Ba2LaCo2TaO8 (space group P4/mmm, tetragonal) by vdW-DF2 => electronic density of states near the Fermi level (within about 0.4 eV) 0.421 states/eV per atom, spin polarisation of the electronic states near the Fermi level -60.17 %, largest on-site spin moment 1.742 μB